crystal	symmetry	method	E_surf [J m-2]
tetragonal Sc2Cd2O(102)	No. 129	r2SCAN+rVV10	1.23